Pb3Xe11F58P6 (space group C2/m, #12) by r2SCAN+rVV10 -> number of 5p electrons per xenon atom in filled states 4.6, xenon 5p band centre (filled states only, valence band top at zero) -1.99 eV, number of 2p electrons per fluorine atom in filled states 5.5, fluorine 2p band centre (filled states only, valence band top at zero) -2.63 eV
GaRu2V2 (space group Cmcm, #63) by r2SCAN -> number of 4p electrons per gallium atom in filled states 2.4, DOS-weighted average of E − E_F over occupied Ga 4p states -3.75 eV
YAtBr2 (space group C2/m, #12) by r2SCAN+rVV10 -> number of 4d electrons per yttrium atom in filled states 1.7, number of 6p electrons per astatine atom in filled states 5.3, astatine 6p band centre (filled states only, valence band top at zero) -0.78 eV, number of 4p electrons per bromine atom in filled states 5.4, bromine 4p band centre (filled states only, valence band top at zero) -2.11 eV
Al2Cu2PdNiHf2 (space group P-4m2, #115) by r2SCAN -> number of 3d electrons per copper atom in filled states 9.7, DOS-weighted average of E − E_F over occupied Cu 3d states -3.59 eV, number of 3p electrons per aluminum atom in filled states 2.6, DOS-weighted average of E − E_F over occupied Al 3p states -3.26 eV
CaIr2Ga5 (space group Immm) by r2SCAN -> number of 5d electrons per iridium atom in filled states 8.1, DOS-weighted average of E − E_F over occupied Ir 5d states -2.99 eV, number of 4s electrons per gallium atom in filled states 1.1, DOS-weighted average of E − E_F over occupied Ga 4s states -6.70 eV, number of 4p electrons per gallium atom in filled states 2.1, DOS-weighted average of E − E_F over occupied Ga 4p states -3.84 eV
Sn2Ti3ScN2 (space group P3m1, #156) by r2SCAN -> number of 3d electrons per scandium atom in filled states 1.8, DOS-weighted average of E − E_F over occupied Sc 3d states -2.92 eV, number of 3d electrons per titanium atom in filled states 2.8, DOS-weighted average of E − E_F over occupied Ti 3d states -2.60 eV, number of 5s electrons per tin atom in filled states 1.4, DOS-weighted average of E − E_F over occupied Sn 5s states -7.89 eV
C4H14N2O10Te2V2 (space group P-1, #2) by r2SCAN+U+rVV10 -> number of 5p electrons per tellurium atom in filled states 1.8, tellurium 5p band centre (filled states only, valence band top at zero) -4.24 eV
NiZnF4 (space group Cmmm, #65) by r2SCAN+U -> number of 3d electrons per zinc atom in filled states 10, zinc 3d band centre (filled states only, valence band top at zero) -3.37 eV, number of 3d electrons per nickel atom in filled states 8.1, nickel 3d band centre (filled states only, valence band top at zero) -1.83 eV, number of 2p electrons per fluorine atom in filled states 5.8, fluorine 2p band centre (filled states only, valence band top at zero) -3.40 eV
HfCaGe2O7 (space group C2, #5) by r2SCAN -> number of 2p electrons per oxygen atom in filled states 5.1, oxygen 2p band centre (filled states only, valence band top at zero) -1.96 eV
AuLuBa2O6 (space group Fm-3m, #225) by r2SCAN -> number of 5d electrons per gold atom in filled states 8.1, gold 5d band centre (filled states only, valence band top at zero) -5.33 eV, number of 2p electrons per oxygen atom in filled states 5.1, oxygen 2p band centre (filled states only, valence band top at zero) -1.71 eV
NpCrYO6 (space group P-31c, #163) by r2SCAN+U -> number of 5f electrons per neptunium atom in filled states 3.5, neptunium 5f band centre (filled states only, valence band top at zero) -2.17 eV, number of 2p electrons per oxygen atom in filled states 4.7, oxygen 2p band centre (filled states only, valence band top at zero) -3.15 eV
Ga2In9Sr3 (space group Immm, #71) by r2SCAN -> number of 4p electrons per gallium atom in filled states 2.0, DOS-weighted average of E − E_F over occupied Ga 4p states -3.11 eV
RhMnScSi2 (space group I-4m2, #119) by r2SCAN -> number of 3p electrons per silicon atom in filled states 3.1, DOS-weighted average of E − E_F over occupied Si 3p states -3.84 eV
C6H7ClN2O3 (space group P21/c) by r2SCAN+rVV10 -> number of 2p electrons per nitrogen atom in filled states 2.6, nitrogen 2p band centre (filled states only, valence band top at zero) -7.20 eV, number of 3p electrons per chlorine atom in filled states 5.7, chlorine 3p band centre (filled states only, valence band top at zero) -0.33 eV
Zn2Pt5Hf (space group I4/mmm, #139) by r2SCAN -> number of 5d electrons per hafnium atom in filled states 2.9, DOS-weighted average of E − E_F over occupied Hf 5d states -3.74 eV, number of 5d electrons per platinum atom in filled states 9.1, DOS-weighted average of E − E_F over occupied Pt 5d states -3.47 eV, number of 3d electrons per zinc atom in filled states 10, DOS-weighted average of E − E_F over occupied Zn 3d states -7.33 eV
CuBaCsBr4 (space group P2_1/m, #11) by r2SCAN+rVV10 -> number of 4p electrons per bromine atom in filled states 5.7, bromine 4p band centre (filled states only, valence band top at zero) -3.06 eV
TiVP3O12 (space group R3c, #161) by r2SCAN -> number of 2p electrons per oxygen atom in filled states 4.9, oxygen 2p band centre (filled states only, valence band top at zero) -3.02 eV
SrAgVTe3 (space group P21/m) by r2SCAN+rVV10 -> number of 4d electrons per silver atom in filled states 9.9, DOS-weighted average of E − E_F over occupied Ag 4d states -4.69 eV, number of 3d electrons per vanadium atom in filled states 3.8, DOS-weighted average of E − E_F over occupied V 3d states -1.23 eV, number of 5s electrons per tellurium atom in filled states 1.8, DOS-weighted average of E − E_F over occupied Te 5s states -11.09 eV
Ac2PuO6 (space group Pnnm) by r2SCAN+U -> number of 6d electrons per actinium atom in filled states 1.0, actinium 6d band centre (filled states only, valence band top at zero) -2.68 eV, number of 5f electrons per actinium atom in filled states 0.4, actinium 5f band centre (filled states only, valence band top at zero) -2.12 eV, number of 6d electrons per plutonium atom in filled states 1.5, plutonium 6d band centre (filled states only, valence band top at zero) -3.49 eV
Mg4YLa5 (space group P4/mmm, #123) by r2SCAN -> number of 5d electrons per lanthanum atom in filled states 2.7, DOS-weighted average of E − E_F over occupied La 5d states -1.06 eV, number of 4f electrons per lanthanum atom in filled states 0.1, DOS-weighted average of E − E_F over occupied La 4f states -0.60 eV, number of 4d electrons per yttrium atom in filled states 1.8, DOS-weighted average of E − E_F over occupied Y 4d states -0.78 eV
Ba3SnO (space group Imma) by r2SCAN+rVV10 -> number of 5p electrons per barium atom in filled states 5.9, DOS-weighted average of E − E_F over occupied Ba 5p states -14.14 eV, number of 5s electrons per tin atom in filled states 1.7, DOS-weighted average of E − E_F over occupied Sn 5s states -6.46 eV, number of 5p electrons per tin atom in filled states 4.3, DOS-weighted average of E − E_F over occupied Sn 5p states -1.12 eV
BiFe2Y6 (space group Immm, #71) by r2SCAN -> number of 6p electrons per bismuth atom in filled states 3.8, DOS-weighted average of E − E_F over occupied Bi 6p states -3.15 eV
Sc4AuCBi (space group Cmcm, #63) by r2SCAN -> number of 3d electrons per scandium atom in filled states 1.8, DOS-weighted average of E − E_F over occupied Sc 3d states -2.14 eV, number of 5d electrons per gold atom in filled states 9.6, DOS-weighted average of E − E_F over occupied Au 5d states -4.79 eV, number of 2p electrons per carbon atom in filled states 3.5, DOS-weighted average of E − E_F over occupied C 2p states -2.65 eV
Mn2RuC6N6 (space group P-31m, #162) by r2SCAN -> number of 3d electrons per manganese atom in filled states 5.2, manganese 3d band centre (filled states only, valence band top at zero) -1.99 eV, number of 4d electrons per ruthenium atom in filled states 7.0, ruthenium 4d band centre (filled states only, valence band top at zero) -2.89 eV, number of 2p electrons per carbon atom in filled states 2.4, carbon 2p band centre (filled states only, valence band top at zero) -4.32 eV
Bi2Zr4AsP (space group P-3m1, #164) by r2SCAN -> number of 4s electrons per arsenic atom in filled states 1.5, DOS-weighted average of E − E_F over occupied As 4s states -11.91 eV, number of 4p electrons per arsenic atom in filled states 3.7, DOS-weighted average of E − E_F over occupied As 4p states -4.04 eV, number of 3p electrons per phosphorus atom in filled states 3.7, DOS-weighted average of E − E_F over occupied P 3p states -4.05 eV
Al2InPd8 (space group C2/m, #12) by r2SCAN -> number of 3p electrons per aluminum atom in filled states 2.0, DOS-weighted average of E − E_F over occupied Al 3p states -4.04 eV
C13H8Cu2N2O5 (space group C2/c) by r2SCAN+rVV10 -> number of 2p electrons per nitrogen atom in filled states 3.3, nitrogen 2p band centre (filled states only, valence band top at zero) -5.19 eV, number of 1s electrons per hydrogen atom in filled states 0.7, hydrogen 1s band centre (filled states only, valence band top at zero) -6.63 eV, number of 3d electrons per copper atom in filled states 9.6, copper 3d band centre (filled states only, valence band top at zero) -1.46 eV
Rh6Y2SiB (space group Fm-3m, #225) by r2SCAN -> number of 4d electrons per yttrium atom in filled states 1.8, DOS-weighted average of E − E_F over occupied Y 4d states -2.49 eV, number of 4d electrons per rhodium atom in filled states 8.4, DOS-weighted average of E − E_F over occupied Rh 4d states -2.43 eV, number of 3p electrons per silicon atom in filled states 2.6, DOS-weighted average of E − E_F over occupied Si 3p states -4.17 eV
Sn2Ru3S2 (space group R-3m, #166) by r2SCAN -> number of 3p electrons per sulfur atom in filled states 4.3, DOS-weighted average of E − E_F over occupied S 3p states -4.36 eV
LaHfTaN3 (space group P21/m) by r2SCAN -> number of 5d electrons per lanthanum atom in filled states 1.7, DOS-weighted average of E − E_F over occupied La 5d states -3.56 eV, number of 4f electrons per lanthanum atom in filled states 0.3, DOS-weighted average of E − E_F over occupied La 4f states -2.57 eV, number of 5d electrons per hafnium atom in filled states 2.2, DOS-weighted average of E − E_F over occupied Hf 5d states -3.81 eV
Ga4Pd3RhSr2 (space group P-4m2, #115) by r2SCAN -> number of 4p electrons per gallium atom in filled states 2.2, DOS-weighted average of E − E_F over occupied Ga 4p states -2.81 eV
Pt6IrRh5 (space group Immm, #71) by r2SCAN -> number of 4d electrons per rhodium atom in filled states 8.2, DOS-weighted average of E − E_F over occupied Rh 4d states -2.83 eV, number of 5d electrons per iridium atom in filled states 7.8, DOS-weighted average of E − E_F over occupied Ir 5d states -3.43 eV, number of 5d electrons per platinum atom in filled states 8.8, DOS-weighted average of E − E_F over occupied Pt 5d states -3.94 eV